compound & system & method & remark & quadrupole coupling C_Q of ¹⁷O [MHz] & field-gradient asymmetry η \\
\hline
a-InGaZnO$_4$ at a low density of 5.53 g/cm³ & O atom (bonded to 4 In at 2.08 to 2.34 Å), defect-free, quenched sample 1 & DFT-r2SCAN & such values missed their lab check; a learned potential made the glass & 2.40 & 0.15 \\